Q: What does r2SCAN+rVV10 give for orthorhombic Sr2SnS4 in Ama2, #40?
A: The magnetization M is 0.00 μ_B/atom.

Task: estimate the PBE result for Cs2Mg3SnSb4 in P42/mcm.
Answer: magnetization M 0.00 μ_B/atom

Task: estimate the HSE06+D3 result for BiCuSeBr2 in Pnma.
Answer: magnetization M 0.00 μ_B/atom

Q: What does r²SCAN give for cubic LuTl in Pm-3m, #221?
A: The magnetization M is 0.00 μ_B/atom.

Q: What does r²SCAN give for rhombohedral Ba2NiTiO6 in R-3m, #166?
A: The magnetization M is 0.00 μ_B/atom.

Q: What does r2SCAN+U give for tetragonal Sr2MnNbO6 in I4/m, #87?
A: The magnetization M is 0.00 μ_B/atom.

Q: What does rev-vdW-DF2 give for orthorhombic KAuS in Cmcm, #63?
A: The magnetization M is 0.00 μ_B/atom.

Task: estimate the PBE result for monoclinic K2HfSe3 in C2/c, #15.
Answer: magnetization M 0.00 μ_B/atom

Q: What does PBE give for tetragonal Y2AlGe2 in P4/mbm, #127?
A: The magnetization M is 0.00 μ_B/atom.

Task: estimate the HSE06 result for orthorhombic Lu2Hf2O7 in Cmmm, #65.
Answer: magnetization M 0.00 μ_B/atom

Q: What does r2SCAN+U give for monoclinic MnTaO3F in Pc, #7?
A: The magnetization M is 0.00 μ_B/atom.

Task: estimate the PBE result for orthorhombic Gd3FeO6 in Cmc21, #36.
Answer: magnetization M 1.60 μ_B/atom